Zn4InHg3Al4 [I4mm]; r2SCAN+D3(BJ); mixing energy relative to ZnInAl and ZnHgAl in the P4/nmm structure: 4.301 meV per atom